{"compound": "SrNi2Zn3", "space_group": "P6/mmm", "system": "Co replacing Ni, on 1 of 12 sublattice sites", "method": "r2SCAN+rVV10", "density of states within about 0.4 eV of the Fermi level [states/eV per atom]": 0.498}
{"compound": "ordered Hf0.25Zr0.25Ti1.5Ge", "space_group": "Amm2", "method": "HSE06 hybrid DFT", "density of states within about 0.4 eV of the Fermi level [states/eV per atom]": 0.746, "energy of mixing from ZrTi3Ge2 and HfTi3Ge2 in the I4mm structure [meV/atom]": 0.065}
{"compound": "PtCoO2", "space_group": "R-3m", "system": "Te substituting for Co, 1 in 7", "method": "HISS", "remark": "doubtful: the average over energy may be far from the value at the Fermi level itself, and can even change the other way", "density of states within about 0.4 eV of the Fermi level [states/eV per atom]": 0.140}
{"compound": "HfZrTiTeSe5", "space_group": "Cm", "method": "optPBE-vdW", "density of states within about 0.4 eV of the Fermi level [states/eV per atom]": 0.305}
{"compound": "TiCu6Al", "space_group": "Pmm2", "method": "GGA-PBEsol", "density of states within about 0.4 eV of the Fermi level [states/eV per atom]": 0.467}
{"compound": "Re3P4", "space_group": "P-1", "system": "neutral vacancy on the P sublattice (next to 5 Re), 35-site supercell", "method": "HISS", "density of states within about 0.4 eV of the Fermi level [states/eV per atom]": 0.281}
{"compound": "CdI2-type hafnium ditelluride", "system": "Y replacing Hf, on 1 of 9 sublattice sites", "method": "rev-vdW-DF2", "remark": "doubtful", "density of states within about 0.4 eV of the Fermi level [states/eV per atom]": 0.248}
{"compound": "Hf3TiN4", "space_group": "P4/mmm", "system": "O substituting for N (next to 2 Hf and 4 Ti), 1 in 16", "method": "GGA-PBEsol", "density of states within about 0.4 eV of the Fermi level [states/eV per atom]": 0.356}
{"compound": "TiRuSi", "space_group": "Pnma", "system": "Al substituting for Si, 1 in 8", "method": "optB88-vdW", "density of states within about 0.4 eV of the Fermi level [states/eV per atom]": 0.568}
{"compound": "Ba2As", "space_group": "I4/mmm", "method": "GGA-PBEsol", "density of states within about 0.4 eV of the Fermi level [states/eV per atom]": 0.645}
{"compound": "BaPtSn3", "space_group": "I4mm", "system": "neutral antisite Pt on the Sn sublattice (9-fold site), 25-site supercell", "method": "HSEsol", "density of states within about 0.4 eV of the Fermi level [states/eV per atom]": 0.320}
{"compound": "RhCuZn6", "space_group": "Pmm2", "system": "neutral vacancy on the Rh sublattice, 32-site supercell", "method": "GGA-PBEsol", "density of states within about 0.4 eV of the Fermi level [states/eV per atom]": 0.297}
{"compound": "ZrPd2Cu", "space_group": "Pmmn", "method": "MS0", "density of states within about 0.4 eV of the Fermi level [states/eV per atom]": 0.404}
{"compound": "TiNi2Sn", "space_group": "Fm-3m", "system": "Si substituting for Sn, 1 in 8", "method": "r2SCAN meta-GGA", "density of states within about 0.4 eV of the Fermi level [states/eV per atom]": 0.604}
{"compound": "In5Ga2Sb7", "space_group": "F222", "method": "DFT-LDA", "density of states within about 0.4 eV of the Fermi level [states/eV per atom]": 0.435}
{"compound": "Mn3CrFe3Co4Si5", "space_group": "R3m", "method": "r2SCAN meta-GGA", "remark": "doubtful", "density of states within about 0.4 eV of the Fermi level [states/eV per atom]": 0.465, "spin polarisation near the Fermi level [%]": 60.81, "largest spin moment on one atom [μB]": 2.985, "energy of mixing from Mn3Cr5Fe3Si5 and Mn3Fe3Co5Si5 in the R3m structure [meV/atom]": 2.144}
{"compound": "Zr3NbN3", "space_group": "Cmcm", "method": "SG4", "density of states within about 0.4 eV of the Fermi level [states/eV per atom]": 0.468}
{"compound": "PdAl2", "space_group": "Fm-3m", "system": "Pt replacing Al, on 1 of 32 sublattice sites", "method": "GGA-PBEsol", "remark": "doubtful", "density of states within about 0.4 eV of the Fermi level [states/eV per atom]": 0.375}
{"compound": "Ag2La4HgSn", "space_group": "Pmmm", "system": "Cd substituting for Ag (site 2 of 2), 25% Cd", "method": "HISS", "density of states within about 0.4 eV of the Fermi level [states/eV per atom]": 0.752}
{"compound": "RuAgO4", "space_group": "C2/c", "system": "Co replacing Ru, on 1 of 4 sublattice sites", "method": "HSE06 hybrid DFT", "density of states within about 0.4 eV of the Fermi level [states/eV per atom]": 0.190}
{"compound": "Zr3MoRu2Si3", "space_group": "Cm", "system": "neutral antisite Si on the Ru sublattice, 27-site supercell", "method": "HSE06 hybrid DFT", "density of states within about 0.4 eV of the Fermi level [states/eV per atom]": 0.270}
{"compound": "VRhAs", "space_group": "Pnma", "method": "GGA-PBEsol", "density of states within about 0.4 eV of the Fermi level [states/eV per atom]": 0.752, "spin polarisation near the Fermi level [%]": 28.01, "largest spin moment on one atom [μB]": 0.897}
{"compound": "cubic BaFeO3", "space_group": "Pm-3m", "method": "r2SCAN+rVV10", "density of states within about 0.4 eV of the Fermi level [states/eV per atom]": 0.156, "largest spin moment on one atom [μB]": 3.364}
{"compound": "TiV3O8", "space_group": "P1", "system": "Ta substituting for V (site 1 of 3), 1 in 9", "method": "GGA-PBEsol", "remark": "doubtful: it relaxed to a cell whose proportions differ from the given one's by over 8%", "density of states within about 0.4 eV of the Fermi level [states/eV per atom]": 0.386, "spin polarisation near the Fermi level [%]": 89.88, "net spin moment of the cell [μB]": 9, "largest spin moment on one atom [μB]": 0.950}
{"compound": "Ba2Au3Zn4Al", "space_group": "P-4m2", "system": "neutral vacancy on the Zn sublattice (site 2 of 3), 40-site supercell", "method": "r2SCAN meta-GGA", "density of states within about 0.4 eV of the Fermi level [states/eV per atom]": 0.468}
{"compound": "Ti4GaSn", "space_group": "P-6m2", "method": "DFT-LDA", "density of states within about 0.4 eV of the Fermi level [states/eV per atom]": 1.046}
{"compound": "NiAg8", "space_group": "I4/mmm", "system": "Pd substituting for Ag (next to 10 Ag and 2 Ni), 1 in 24", "method": "r2SCAN meta-GGA", "density of states within about 0.4 eV of the Fermi level [states/eV per atom]": 0.471}
{"compound": "TiNbCSn", "space_group": "P-6m2", "system": "neutral vacancy on the Sn sublattice (next to 6 Nb and 6 Sn), 32-site supercell", "method": "r2SCAN meta-GGA", "density of states within about 0.4 eV of the Fermi level [states/eV per atom]": 0.476}
{"compound": "Fe2PdB2", "space_group": "P4/mbm", "method": "revTPSS", "density of states within about 0.4 eV of the Fermi level [states/eV per atom]": 0.638, "spin polarisation near the Fermi level [%]": -31.65, "largest spin moment on one atom [μB]": 2.172}
{"compound": "CoAgAl2", "space_group": "Fm-3m", "system": "neutral Co-on-Ag antisite, 32-atom cell", "method": "GGA-PBEsol", "density of states within about 0.4 eV of the Fermi level [states/eV per atom]": 0.574}
{"compound": "La4BiTe7", "space_group": "P-4m2", "system": "neutral vacancy on the Te sublattice (site 4 of 5), 24-site supercell", "method": "GGA-PBEsol", "density of states within about 0.4 eV of the Fermi level [states/eV per atom]": 0.314}
{"compound": "CaMg2Au2", "space_group": "P2/m", "method": "MGGAC", "density of states within about 0.4 eV of the Fermi level [states/eV per atom]": 0.433}